First-principles data

| compound | space group | theory | universal anisotropy index A^U |
|---|---|---|---|
| MgRuPtSn | Pmmm | r²SCAN | 1.1 |